We ran r2SCAN+rVV10 on the rubidium tantalum chloride RbTaCl$_6$ (space group F-43m) and found that its net spin moment is 0.00 μ_B/atom.
We ran r2SCAN meta-GGA on BaGa4As4O13 (space group I-4) and found that its net spin moment is 0.00 μ_B/atom.
We ran r2SCAN+rVV10 on the rubidium calcium iodide RbCaI$_3$ (space group R-3) and found that its net spin moment is 0.00 μ_B/atom.
We ran r2SCAN meta-GGA on the palladium cadmium hydride Pd$_3$CdH (space group Pm-3m) and found that its net spin moment is 0.00 μ_B/atom.
When AgZnPO$_4$ (space group I-4) is calculated with r2SCAN meta-GGA, the net spin moment is 0.00 μ_B/atom.
We ran r2SCAN meta-GGA on the tantalum cobalt boride TaCo$_2$B$_2$ (space group P3$_1$) and found that its net spin moment is 0.00 μ_B/atom.
We ran r2SCAN+rVV10 on Cs$_2$TeSe$_2$ (space group Cmc2$_1$) and found that its net spin moment is 0.00 μ_B/atom.
When Tl (space group Im-3m) is calculated with r2SCAN+rVV10, the net spin moment is 0.00 μ_B/atom.
When RbLuHfO4 (space group P2/m) is calculated with r2SCAN meta-GGA, the net spin moment is 0.00 μ_B/atom.
When the lithium nickel oxide LiNiO$_2$ (space group P2$_1$/c) is calculated with HSE06 hybrid DFT, the net spin moment is 0.00 μ_B/atom.
We ran r2SCAN meta-GGA on the palladium copper hydride PdCuH$_2$ (space group P-4m2) and found that its net spin moment is 0.00 μ_B/atom.
We ran vdW-DF-cx on NbSiSb (space group P4/nmm) and found that its net spin moment is 0.00 μ_B/atom.
We ran r2SCAN meta-GGA on Zn$_2$BrF$_3$ (space group P2$_1$) and found that its net spin moment is 0.00 μ_B/atom.
We ran r2SCAN+rVV10 on intermetallic Fe$_3$Rh$_2$Ga (space group P-3m1) and found that its net spin moment is 1.60 μ_B/atom.
When CaY$_2$BiPo$_2$ (space group P-3m1) is calculated with r2SCAN+rVV10, the net spin moment is 0.00 μ_B/atom.
We ran r2SCAN meta-GGA on the magnesium nickel zinc nitride MgNi$_6$ZnN$_2$ (space group Fm-3m) and found that its net spin moment is 0.00 μ_B/atom.